Simulation summary

Within rev-vdW-DF2, the band of the torsion of OH bonded to Hf (mixed with the motion of the slab's own bonds; one mode per cell) at the reacting site before the step O-H* + SiCl4 → O-SiCl3* + HCl on hydroxylated monoclinic HfO₂(1̄11) with terminal and bridging OH densities of 2.3 and 2.3 nm⁻² respectively (1.3 nm² surface cell) (remark: such values missed their lab check in r2SCAN+rVV10; less sure, as it couples to atoms that were held) is found to have a harmonic wavenumber of 544 cm-1. Within DFT-HSE06, Mg on Al's site next to Si on Al's site in theta-Al2O3 (space group C2/m) (charge -1, spin 1/2, on the Al site with 4 O at a mean 1.77 Å and the Al site with 6 O at a mean 1.93 Å, about C1 symmetry, nucleus: O with 1 Si at 1.71 Å and 2 Al at 1.87 to 1.90 Å, 1.71 Å from the atom with the most spin) (remark: this charge is never the stable one) is found to have a net p spin on the atom (in its PAW sphere) of 0.042 electrons.